According to rev-vdW-DF2, Bi3AsTe6 (R3m, rhombohedral) has a crystallographic density D_x of 7.37 g/cm³ and an energy above the lowest-energy combination of other phases of 14 meV atom⁻¹.